| compound | symmetry | system | theory | remark | result |
|---|---|---|---|---|---|
| ordered Hf0.5Zr0.5O2 | #7 | La-H pair (La_Hf–H_i), polar orthorhombic phase, Hf and Zr in alternate (001) planes, charge +1, spin 1/2, about C1 symmetry, nucleus: O with 1 O at 2.07 Å, 2 Hf at 2.20 to 2.25 Å and 2 Zr at 2.20 to 2.35 Å, 2.07 Å from the atom with the most spin | r2SCAN on HSE06 geometries | a lower, rearranged state exists; in a test radical the isotropic part was over 25% off the all-electron value | ¹⁷O hyperfine coupling (Axx + Ayy + Azz)/3 -85.9 MHz; A_dip(¹⁷O) (A∥ = A_iso + 2A_dip) -63.5 MHz |
| layered hexagonal ZnO co-doped with 8.33 cat% Li and 8.33 cat% Y, held flat | - | stress-free, one quasi-random Zn40Li4Y4O48 cell | r2SCAN+rVV10 | - | Bader charge of Zn (average) 1.30 e; Bader charge of Li (average) 0.90 e; Bader charge of Y (average) 2.15 e; Bader charge of O (average) -1.34 e |
| amorphous InGaZnO_x (In/Ga/Zn molar ratio 3/1/2) | - | O atom (bonded to 3 In and 1 Zn; 3.85 Å from the defect) at an O vacancy holding one H (charge -1; as H on metal; the missing O was bonded to 3 In and 1 Ga; nearest metals In at 2.0 Å, Ga at 2.1 Å, In at 2.2 Å, In at 2.2 Å and Zn at 3.3 Å) | LAK on r2SCAN geometries | such values missed their lab check; a learned potential made the glass; it may ionize in a larger cell; metals trap two of the electrons, and in HSE06 such forms are almost never as stable as charge +1 | ¹⁷O QCC (C_Q) 3.15 MHz |
| amorphous InGaZnO_x (In/Ga/Zn molar ratio 2/3/1) | - | O atom (of a hydroxyl; neighbours In at 2.18 Å (which has 6 O), In at 2.35 Å (6 O), In at 2.36 Å (6 O); H at 0.974 Å; 0.97 Å from the defect) at interstitial H (charge +1; as a hydroxyl; nearest metals In at 2.7 Å, In at 2.8 Å, In at 2.9 Å, In at 2.9 Å and In at 3.0 Å) | r2SCAN with half a core hole | such values missed their lab check; a learned potential made the glass | O K-edge onset energy relative to that of the same atom in the defect-free cell 2.45 eV; O K-edge absorption centroid shift relative to the same atom without the defect 1.56 eV |
| SiH2I adsorbed on Ru/Si-terminated CsCl-type RuSi(110) precovered with 3.1 PF3 per nm² | - | 0.97 nm² cell | rev-vdW-DF2 | this method missed its lab check on clean surfaces | E_form (ref. SiH4(g), HI(g), H2(g)) -2.09 eV; adsorption energy difference from the bare surface (positive if weaker) 0.22 eV |
| reaction Ru(Me-amd)2(CO)2* + O* → Ru(Me-amd)2(CO)* + CO2* on Ru(0001) precovered with 5.0 O per nm² | - | 1.59 nm² cell, Me-amd: N,N'-dimethylacetamidinate | harmonic transition-state theory on r2SCAN+rVV10//rev-vdW-DF2 | the same calculation in rev-vdW-DF2 missed its lab check on clean surfaces' barriers; the barrier may be far too high, as the path may not begin at the reactant's lowest pose; a lower path, on which other bonds change too, may exist; the barrier may be too low, as DFT didn't follow the whole path; DFT didn't follow the whole path; may be too fast, as any rise to the separated fragments isn't counted | log10 of the site-normalized forward rate constant in s⁻¹ at unit coverages, 200 °C -16.6; log10 of the site-normalized forward rate constant in s⁻¹ at unit coverages, 300 °C -11.1; log10 of the site-normalized forward rate constant in s⁻¹ at unit coverages, 400 °C -7.2 |
| CoAl | #221 | bromine trapped by the aluminum vacancy | r²SCAN | not checked against measurements; run without spin, though r2SCAN would give the crystal moments; the small cell strains the interstitial, raising its energy | log₁₀ cv for 50% Br trapping at 100 °C (cv in vacancies per host atom) -103.1; log₁₀ cv for 50% Br trapping at 400 °C (cv in vacancies per host atom) -57.4; log₁₀ cv for 50% Br trapping at 800 °C (cv in vacancies per host atom) -36.3 |
| clean W(110) surface | - | surface W atom (bonded to H and 10 W, and to C and Al of the adsorbate; 0.1 Å above the adsorbate-free surface's top heavy atom) beside intact adsorbed AlEt3, coverage 0.88 per nm² | r2SCAN ΔSCF on r2SCAN+rVV10 geometries | its lab check passed, but had no case like this; at best metastable, as a reacted form is lower | binding energy of the W 4f7/2 photoemission line (zero at the Fermi level, calibrated using one measured line) 31.24 eV; W 4f7/2 chemical shift referenced to the substrate's own W 4f7/2 line -0.15 eV; initial-state part of BE(W 4f7/2) − BE(substrate W 4f7/2) 0.00 eV; final-state relaxation term in BE(W 4f7/2) − BE(substrate W 4f7/2) -0.15 eV |
| SrF2(111) | - | reaction Sr(C2H5)* + F* + C2H6(g) → Sr(C2H5)2* + HF(g) at a top Sr atom (originally bonded to 7 F), 1.29 nm² cell | RPBE//r2SCAN+rVV10 | not checked against measurements | energy of reaction for ligand uptake 3.59 eV |
| perovskite CaTiO3 doped with Bi and K on the Ca site (1 and 1 per 8 formula units, respectively) | - | lowest arrangement found, stress-free, space group Pm, pseudocubic axes a ≤ b ≤ c, single domain at 0 K and fixed strain | PBEsol | the same calculation in r2SCAN+rVV10 missed its lab check; the perovskite cell's tilts and polarity may come from its cation order; a very soft mode makes the permittivity uncertain along one axis; functionals disagree over twofold along one direction; functionals give different space groups; the cell is polar, so this may be a frozen ferroelectric's response; r2SCAN+rVV10 overestimates undoped CaTiO3's permittivity | mean zero-frequency dielectric permittivity ε(0) 118; static κ along the a axis 144; static εr along b 176; static dielectric constant along c 32.8 |
| bare CoSi2(111), ending in a Si-Co-Si trilayer | - | ordered monolayer of the carboxylic acid C5H10O2 (R-COOH → RCOO* + ½ H2, R = butyl) | optB88-vdW on rev-vdW-DF2 geometries | not checked against measurements; a small difference, which magnifies errors | differential reaction energy per molecule from 3.28 to 4.10 molecules/nm² (negative = favorable) -2.4 eV |
| MoC | #187 | vacancy-mediated migration of Au, on Mo's site, paired with a vacancy of Mo | RPBE on r2SCAN geometries | the same calculation in r2SCAN missed its lab check | activation energy of diffusion at a fixed vacancy concentration 2.47 eV |
| reaction 1/2 [RhCl(CO)2]2(g) + 1/2 H2(g) → Rh(s) + 2 CO(g) + HCl(g) | - | - | rev-vdW-DF2 | this method missed its lab check, putting depositions too far uphill | Gibbs free energy of reaction at 200 °C and 1 bar partial pressure of each gas 0.20 eV; Gibbs free energy of reaction at 300 °C and 1 bar partial pressure of each gas -0.08 eV; Gibbs free energy of reaction at 400 °C and 1 bar partial pressure of each gas -0.36 eV |
| amorphous InGaZnO_x (In/Ga/Zn molar ratio 2/1/2) | - | Zn atom (bonded to 5 O; 2.84 Å from the defect) at an O vacancy (charge 0; the missing O was bonded to 2 Ga and 1 Zn; nearest metals Ga at 1.3 Å, Zn at 1.9 Å, Ga at 2.7 Å, Zn at 2.8 Å and In at 3.4 Å) | LAK on r2SCAN geometries | such values missed their lab check; a learned potential made the glass; includes a lasting rearrangement of the glass | ⁶⁷Zn quadrupolar coupling constant C_Q 23.8 MHz |
| baddeleyite-type HfO2 | - | Hg substitutional on Hf (HgHf), charge -3, spin 1/2, about C1 symmetry, nucleus: O with 2 Hf at 1.93 to 2.01 Å and 1 Hg at 2.28 Å, 2.28 Å from the atom with the most spin | HSE06 | this charge is never the stable one | ¹⁷O hyperfine coupling (Axx + Ayy + Azz)/3 -78.8 MHz; A_dip(¹⁷O) (A∥ = A_iso + 2A_dip) -6.68 MHz; nuclear quadrupole coupling constant of ¹⁷O -0.53 MHz; nuclear quadrupole coupling asymmetry η 0.28; ∫(ρ↑ − ρ↓) dV over the atom's Voronoi cell 0.057 electrons; s contribution to the site's PAW-sphere spin magnetisation 0.009 electrons |
| Mo | Im-3m | ordered alloy with Fe on 1 of 16 Mo sites, neutral Mo15Fe cell of symmetry Pm-3m, in tension along [100], other stresses relaxed | r²SCAN | - | net magnetic moment M per 16-atom cell at tensile strain ε = 0% 2.51 μB; net magnetic moment M per 16-atom cell at tensile strain ε = 1% 2.53 μB; net magnetic moment M per 16-atom cell at tensile strain ε = 2.5% 2.59 μB; net magnetic moment M per 16-atom cell at tensile strain ε = 5% 2.77 μB; net magnetic moment M per 16-atom cell at tensile strain ε = 7.5% 2.92 μB; net magnetic moment M per 16-atom cell at tensile strain ε = 10% 3.03 μB |